Calculated properties

DFT (r2SCAN) gives Ir₂NbGa [#139] a Drude plasma energy ħΩ_p of 3.40 eV, a root-mean-square Fermi velocity of 5.32 ×10⁵ m/s, a product of electrical resistivity ρ and carrier mean free path λ of 26.6 ×10⁻¹⁶ Ω m², a minimum plasma frequency of 2.40 eV, a max. plasma freq. of 4.81 eV and a best-axis ρλ of 14.8 ×10⁻¹⁶ Ω m².